First-principles data

We ran rev-vdW-DF2 on the activated complex for fluorine diffusion into the silicon-terminated (10-12) face of TaSi2 (4.9 F/nm² (5/cell), weakest-bound adatom, surface ↔ subsurface (≤ 2.15 Å deep), most stable site of each, rest on the surface) and found that its largest F-induced displacement of a host atom (all F atoms in the cell combined) is 1.28 Å and its energy cost of the host-lattice distortion caused by all F atoms in the cell together is 2.78 eV.
We ran LAK on r2SCAN geometries on Ge-doped AlSb (F-43m, 5.4×10²⁰ cm⁻³, 3.12% of Al sites substituted) (neutral dopant repeated periodically, cell clamped at the dopant-free r2SCAN+rVV10 lattice, SO coupling ignored) (remark: not checked against measurements) and found that its total spin moment per impurity is 0.90 Bohr magnetons, its μ(Ge) is 0.12 Bohr magnetons and its moment carried by the atoms neighbouring germanium is 0.34 Bohr magnetons.
When a fluorine atom occupying an oxygen lattice site adjacent to a strontium atom occupying a hafnium lattice site (F_O–Sr_Hf) in HfO2 (Pca2_1, #29) (charge 0, spin 1/2, on the O site with 3 Hf at a mean 2.10 Å, about C1 symmetry, nucleus: Hf with 7 O at 2.03 to 2.27 Å, 3.99 Å from the atom with the most spin) is calculated with HSE06 (remark: this charge is never the stable one; the electron may be partly the host's own), the net unpaired spin inside the atomic Voronoi polyhedron is 0.009 electrons, the spin-up minus spin-down p occupation in the atom's PAW sphere is 0.002 electrons and the Nd↑ − Nd↓ in the atom's PAW sphere is 0.005 electrons.
When the reaction Si-H* + Sn(NMe2)4 → Si-Sn(NMe2)3* + HNMe2 (ligand exchange on a hydrogen-ended surface) on H/Si0.5Ge0.5(100)-(2×1) with 1 H on every dimer atom (lateral cell area of 1.22 nm²) is calculated with HSE06-D3(BJ)//r2SCAN+rVV10 (remark: not checked against measurements; includes a rearrangement after desorption; one random arrangement of the alloy; the saddle may be that of another motion), the overall kinetic barrier for reaction and desorption (largest cumulative climb between any state and a later one) is 0.49 eV.
When polar orthorhombic (Pca21) HfO2 with Y on 6.25% of the cation sites and Nb on 6.25% of the cation sites (epitaxially strained to the (001) plane of the polar phase at -2% biaxial strain, in its own lowest-energy orientation, single Hf28Y2Nb2O64 SQS) is calculated with r2SCAN+rVV10, the volume per cation is 33.28 Å^3 and the average in-plane normal stress, (σ1 + σ2)/2, tension positive is -0.7 GPa.
When lanthanum diffusion via vacancies in Ti2CN (I4_1/amd, #141) (alloy with ordered site occupancy, diffusing atom at a Ti lattice site, forming a pair with a missing Ti atom) is calculated with r2SCAN (remark: this method missed its lab check), the Q at fixed vacancy concentration is 3.74 eV.
When a magnesium atom occupying a gallium lattice site adjacent to hydrogen in an interstitial position (Mg_Ga–H_i) in zinc-blende GaP (F-43m, #216) (charge -1, spin 1/2, about Cs symmetry, nucleus: P with 4 Ga at 2.35 to 2.37 Å, 2.37 Å from the atom with the most spin) is calculated with r2SCAN on HSE06 geometries (remark: this charge is never the stable one; the isotropic part lacks core polarization), the ³¹P isotropic hyperfine interaction a_iso is 181 MHz and the dipolar ³¹P hyperfine coupling T (A∥ = A_iso + 2T) is 15.9 MHz.
We ran r2SCAN-D4/SMD//B3LYP-D4 on HCl-assisted aqueous H2O2 oxidation of Si-H in the Si(SiH3)(OH)2-H model cluster of silicon (stepwise oxidation mechanism, with 3 additional explicit waters, etchant as a preformed complex at 1 M) (remark: this method missed its lab check) and found that its Gibbs free energy of the reactant complex relative to the separated reactants at 25 °C is 4.4 kJ mol⁻¹, its G_rel of the 1st TS (Si–O formation with 2-fold H transfer, 25 °C, separated reactants as reference) is 52.6 kJ mol⁻¹, its free energy ΔG of the reaction intermediate referenced to infinitely separated reactants (adduct, 25 °C) is 38.3 kJ mol⁻¹, its free energy of the second transition state with respect to the isolated reactants, H–O bond making, Si–H bond breaking, O–O bond breaking and 2 H transfers, 25 °C is 63.2 kJ mol⁻¹ and its relative Gibbs energy of the post-reaction complex (25 °C, separated reactants as zero) is -450.7 kJ mol⁻¹.